Calculated properties

Crystal	System	Method	Remark	net growth per cycle (GPC) of Rh at 400 °C [atoms/nm²]
thermal ALD of Rh on Rh(111) using sequential pulses of Rh(EtCp)(COD), CH3CH2I and H2	doses: 10 Pa for 2 s then 100 Pa for 10 s then 100 Pa for 10 s, with 5 s purges, cod: 1,5-cyclooctadiene	a mean-field microkinetic model on rev-vdW-DF2 (worse than guessing on published processes)	this model missed its lab check; the model has no sink for the precursor's carbon, so any that stays limits growth; by-products leave only because the model's crowding weakens their binding; self-limited growth	1.2